an isolated pair of neutral He and Rb atoms, lowest electronic state found, positive if the Rb end is positive / scalar-relativistic r2SCAN / dipole moment (1.3 Å apart): 1.29 D / dipole moment (1.4 Å apart): 0.64 D / dipole moment (1.5 Å apart): 0.03 D / dipole moment (1.6 Å apart): -0.51 D / dipole moment (1.8 Å apart): -1.33 D / dipole moment (2 Å apart): -1.78 D